Calculated properties

formula  space group  case  theory  near-Fermi-level density of states (DOS, window half-width ≈ 0.2 eV) [states/eV per atom]
WMoGe4  P4/mmm  -  HSE06  0.095
(0 0 1)-oriented YAl surface  Cmcm  4.4 Å thick  r2SCAN  1.202
(1 1 0)-oriented TaVWSi$_{6}$ surface  Fmm2  7.9 Å thick  HSE06  0.335
(0 0 1)-oriented Ni$_{3}$Si$_{4}$ surface  C2/m  13.5 Å thick  HISS  0.220